Simulation summary

Formula, Space group, System, Functional, Remark, Result
hafnium zirconate, "Pc, No. 7", "lanthanum replacing hafnium complexed with a vacancy on the oxygen sublattice, polar orthorhombic phase, Hf and Zr in alternate (001) planes, charge -2, spin 1/2, on the O site with 2 Hf and 1 Zr at a mean 2.11 Å, about C1 symmetry, nucleus: Zr with 6 O at 2.05 to 2.38 Å, 5.06 Å from the atom with the most spin", PBEsol on HSE06 geometries, not checked against measurements, quadrupolar coupling constant of ⁹¹Zr -36.4 MHz
baddeleyite (zirconium(IV) oxide), -, "magnesium replacing zirconium complexed with a vacancy on the oxygen sublattice, charge -1, spin 1/2, on the O site with 3 Zr at a mean 2.09 Å, about C1 symmetry, nucleus: Zr with 7 O at 2.06 to 2.27 Å, 3.4 Å from the atom with the most spin", DD-PBE0 on HSE06 geometries, not checked against measurements, quadrupolar coupling constant of ⁹¹Zr -25.6 MHz
ZrSiO4, I41/amd, "P on Si's site next to a vacancy of Zr, charge 0, spin 1/2, about C1 symmetry, nucleus: Zr with 8 O at 2.12 to 2.28 Å, 4.22 Å from the atom with the most spin", r2SCAN on HSE06 geometries, this charge is never the stable one, quadrupolar coupling constant of ⁹¹Zr 13.4 MHz; net unpaired spin inside the atomic Voronoi polyhedron 0.000 electrons
hexagonal La2O3, P-3m1, "Zr on La's site next to a vacancy of O, charge 0, spin 1/2, on the O site with 4 La at a mean 2.39 Å, about Cs symmetry, nucleus: Zr with 4 O at 2.06 to 2.24 Å, part of the defect and with the most spin", HSE, not checked against measurements; this charge is never the stable one, quadrupolar coupling constant of ⁹¹Zr -79.2 MHz; asymmetry parameter η 0.15
HfO2, Pca21, "Ti on Hf's site next to Zr on Hf's site, charge -2, spin 1, about C1 symmetry, nucleus: Zr with 7 O at 2.03 to 2.35 Å, part of the defect, 3.67 Å from the atom with the most spin", PBEsol on HSE06 geometries, not checked against measurements; the electron may be partly the host's own, quadrupolar coupling constant of ⁹¹Zr 18.7 MHz
α-quartz silicon(IV) oxide, -, "zirconium replacing silicon complexed with zirconium replacing silicon, charge -1, spin 1/2, about C1 symmetry, nucleus: Zr with 4 O at 1.93 to 1.97 Å, part of the defect, 3.06 Å from the atom with the most spin", r2SCAN on HSE06 geometries, "not checked against measurements; a lower, rearranged state exists", quadrupolar coupling constant of ⁹¹Zr 38.5 MHz
wurtzite AlN, P63mc, "Zr on Al's site next to a vacancy of Al, charge 0, spin 1, about Cs symmetry, nucleus: Zr with 5 N at 1.95 to 2.57 Å, part of the defect, 4.27 Å from the atom with the most spin", DD-PBE0 on HSE06 geometries, "the sign means little, as η is near 1", quadrupolar coupling constant of ⁹¹Zr -38.0 MHz